DFT results

[r2SCAN+rVV10] face-centered cubic Au(111) on a rhombohedral GeTe(112̄0) substrate (remark: this method failed a lab check: work of separation): W_sep = 1.10 J/m2